cubic Ba4Cu3ScO9 in Pm-3n, calculated at 300 K | r2SCAN meta-GGA | frequency at which the normalised accumulated lattice thermal conductivity reaches 50% 61 1/cm | frequency at which the normalised accumulated lattice thermal conductivity reaches 90% 149 1/cm
monoclinic BiScSe3 in P21/m, calculated at 600 K | r2SCAN+rVV10 | v_median of heat carriers along the axis of largest κ 1.3 km/s | median phonon scattering time for heat-carrying modes in the direction of best heat conduction 4.5 ps
vacancy-ordered double perovskite Cs2PtI6, mobile electrons | r2SCAN + spin-orbit coupling (remark: The undoped crystal's own electrons and holes change the coefficient by 10 μV/K or more up to 10¹⁸ per cm³ at 600 K and up to 10¹⁹ at 900 K, and the second set's often at heavier doping and lower temperature too. Those values hang on the gap, and on giving electrons and holes the same relaxation time. r2SCAN usually makes a gap too narrow. HSE06 gives these bands a gap of 1.04 eV) | S (900 K, doping 1e+18 cm⁻³) -217 uV/K | S (900 K, doping 1e+19 cm⁻³) -286 uV/K | S (900 K, doping 1e+20 cm⁻³) -219 uV/K | S (900 K, doping 1e+21 cm⁻³) -64 uV/K
BiVO4 in Pbcn | r2SCAN meta-GGA | Δa/a_0 in percent at a ΔV/V_0 of 1% 0.18 | percent change in lattice parameter b per 1% change in volume 0.36 | linear strain along c (%) per 1% increase in volume 0.46
monoclinic Ba4Mg(CN2)4F2 in P21/c, mobile electrons | HSE06 + spin-orbit coupling | S (900 K, doping 1e+18 cm⁻³) -731 uV/K | S (900 K, doping 1e+19 cm⁻³) -533 uV/K | S (900 K, doping 1e+20 cm⁻³) -335 uV/K | S (900 K, doping 1e+21 cm⁻³) -146 uV/K
orthorhombic Rb2SiAs2 in Ibam, mobile electrons | HSE06 + spin-orbit coupling | S (300 K, doping 1e+18 cm⁻³) -533 uV/K | S (300 K, doping 1e+19 cm⁻³) -337 uV/K | S (300 K, doping 1e+20 cm⁻³) -158 uV/K | S (300 K, doping 1e+21 cm⁻³) -74 uV/K
monoclinic TlBSe3 in Cc, mobile electrons | HSE06 + spin-orbit coupling | peak thermoelectric power factor per relaxation time at 300 K for a thermopower magnitude of 100 μV/K or more 5.3 ×10¹⁰ W/(m K² s)
monoclinic VO(OH)2 in C2/c | r2SCAN+U+rVV10 | Δa/a_0 in percent at a ΔV/V_0 of 1% 0.43 | percent change in lattice parameter b per 1% change in volume 0.26 | linear strain along c (%) per 1% increase in volume 0.21
monoclinic Bi3ScO6 in P21/c | HSE06 hybrid DFT | electronic dielectric constant 5.84 | index of refraction (n) 2.42 | double refraction 0.039 | normal-incidence reflectance below the band gap 0.172 | electronic contribution to the polarizability 21.6 Å³ per formula unit
Na2CaP4O12 in P4/nbm | HSE06 hybrid DFT | electronic dielectric constant 2.45 | index of refraction (n) 1.56 | double refraction 0.043 | normal-incidence reflectance below the band gap 0.048 | electronic contribution to the polarizability 17.9 Å³ per formula unit
monoclinic Na2C2O4N8·3H2O in C2 | r2SCAN meta-GGA | electronic dielectric constant 2.86 | ionic contribution to the dielectric constant 2.12 | index of refraction (n) 1.69 | double refraction 0.647 | normal-incidence reflectance below the band gap 0.066 | electronic contribution to the polarizability 23.7 Å³ per formula unit
monoclinic Mg5ZnO6 in C2/m, calculated at 600 K | r2SCAN meta-GGA | a-axis lattice thermal conductivity of a single 100 nm grain 6.5 W m-1 K-1 | lattice contribution to the thermal conductivity along b within one grain of size 100 nm 5.8 W m-1 K-1 | c-axis lattice thermal conductivity of a single 100 nm grain 6.3 W m-1 K-1